Simulation summary

According to DFT-LDA, Pb2AlNbO6 (space group P4/mmm) (+0.5% biaxial strain in the (001) plane) has a strain component in the direction normal to (001) of -0.388 %.
At the SevenNet-0+D3(BJ) (machine-learned potential) level, CuPt-ordered Al0.5Ga0.5As shows a volume of 22.8 Å3/atom.
According to rev-vdW-DF2, HgZnSeTe (space group P3m1) (biaxially strained by -1.5% in the (11-20) plane) has a volume of 29.6 Å3/atom.
At the GGA-PBEsol level, copper (space group Fm-3m) (remark: doubtful) shows an elastic stiffness c11 of 205.9 GPa, a VRH Poisson's ratio of 0.341 and an isotropic aggregate VP of 5.125 km/s. Experimentally, it has a C11 of 168.3 GPa (fcc), a Poisson's ratio of 0.35 (fcc, 293 K) and a longitudinal speed of sound of 4700 m/s (typical value).
According to PBE+U, perovskite rubidium trifluoromanganate (biaxially strained by -4.5% in the (001) plane) has a highest spin moment of any atom of 4.592 Bohr magnetons.
According to GGA-PBE, AuCuIn8 (space group C222) (remark: doubtful) has a density of electronic states g(E) within roughly 0.2 eV on either side of the Fermi level of 0.360 states/eV per atom.
According to LDA (VWN), Sr2FePtO6 (space group P4/mmm) has a net magnetic moment μ of 0.43 μ_B/atom.
According to GGA-PBEsol, AlVC2 (space group P3m1) has a lattice parameter a of 3.398 Å, a c of 8.363 Å, a mass per unit volume of 4.049 g cm⁻³ and a mean distance to the closest neighbouring atom of 1.974 Å.
According to HSEsol, scandium oxysulphide (space group P63/mmc) has a calculated band-gap energy of 3.18 eV.
At the PET-OMat-S (machine-learned potential) level, MnFePtNi (space group Pmmm) shows a volume of 12.9 Å3/atom.
According to GFN1-xTB (tight binding), ordered In0.5Ga0.5N (space group P3m1) (external pressure of 3 GPa) has a volume of 14.5 Å3/atom.
According to SevenNet-0 (machine-learned potential), PbSrSn2O6 (space group P4/mmm) has an elastic stiffness c44 of 70.30 GPa, a VRH Poisson's ratio of 0.269, an isotropic aggregate VP of 5.779 km/s, a polycrystalline transverse sound velocity of 3.249 km/s and a Debye temperature from elastic wave velocities of 447.0 K.